formula & space group & method & result \\
\hline
Br$_3$HS$_3$Zr$_2$ & Cm & DD-RSH-CAM with spin-orbit coupling & calculated bandgap difference (lowest direct − fundamental, DD-RSH-CAM) 0.03 eV \\
TiP-type AsHf & - & linear response in PBEsol & EPC constant λ 0.21 \\
pyrochlore Nb$_2$O$_7$Sn$_2$ & - & r²SCAN & formation energy -2.23 eV per atom \\
TiS3 & P21/m & an independent-particle absorption spectrum (r2SCAN+D4, shifted to HSE06's gap) & ε$_∞$ (IPA) 9.52; IPA birefringence Δn(0) in the static limit 0.442; long-wavelength refractive index (IPA) 3.09; calculated absorption onset relative to the band gap 0.57 eV \\
HSiSr & R$\bar{3}$m & r²SCAN & net spin moment 0.00 μB/atom \\
GeSSc$_2$ & I4$_1$/amd & r²SCAN & minimum over directions of the r2SCAN phonon-limited resistivity ρ at room temperature 23.47 μΩ-cm; ρ$_{max}$/ρ$_{min}$ over crystal directions in r2SCAN 1.13; r2SCAN electron-phonon resistivity at 77 K in the Ziman approximation 2.30 μΩ-cm; temperature coefficient of the phonon-limited resistivity at room temperature in r2SCAN 0.397 % per K; Drude momentum relaxation time at room temperature calculated with r²SCAN 32.3 fs; ħω_p (r²SCAN) 2.44 eV \\
F$_2$I$_2$Ir & Cmmm & r2SCAN, for the best-conducting or the mean polarisation & interband onset energy (interband ε₂ = 1, best-conducting or average polarisation) 1.25 eV; lowest plasmon excitation energy (polarization-averaged or polarized along the best-conducting direction) 2.90 eV \\
AlInPd$_2$ & Fm$\bar{3}$m & r²SCAN & formation energy -0.67 eV per atom \\
Cl$_6$CrRb$_2$ & I4/mmm & LDA & inverse absorption coefficient α⁻¹ at 30.4 nm from time-dependent density functional theory 77.1 nm; inverse absorption coefficient α⁻¹ at 58.4 nm from time-dependent density functional theory 8.1 nm; 30.4 nm reflectivity calculated with time-dependent DFT 0.49 %; 58.4 nm reflectivity calculated with time-dependent DFT 11.9 %; α⁻¹(30.4 nm)/α⁻¹(58.4 nm) 9.5 \\
AuO$_8$Se$_2$Tl & C2/m & r²SCAN & r2SCAN-calculated ε$_{inf}$ 4.13 \\
Cu$_3$LiO$_2$ & Ibam & the Wannier-Mott model (on r2SCAN's masses and permittivity) & exciton radius in the hydrogenic Wannier-Mott model 19.9 angstrom; E$_b$ (Wannier-Mott) 0.048 eV \\
CaCdSn & P$\bar{6}$2m & r²SCAN & plasmonic figure of merit −ε′/ε″ at 633 nm 0.03; spectral reflectance at 633 nm 63 %; luminous transmittance in daylight (10 nm film) 15 % \\